At the HSE06 on r2SCAN geometries level, AlN:Te (P63mc, [Te] = 3.0×10²¹ cm⁻³, 6.25% of N sites) (periodic charge-neutral doping, pristine r2SCAN lattice constants, SOC not included) (remark: not checked against measurements; the structure may be peculiar to so small a cell) shows a calculated mean energy of the second-lowest majority-spin Te p level in the gap (above the valence band edge) of 1.00 eV, a calculated bottom of the second-lowest majority-spin Te p level in the gap (above the valence band edge) of 0.990 eV, a calculated top of the second-lowest majority-spin Te p level in the gap (above the valence band edge) of 1.01 eV, a filling of the second-lowest majority-spin Te p level in the gap of 100 % and a share on Te of the second-lowest majority-spin Te p level in the gap of 49 %.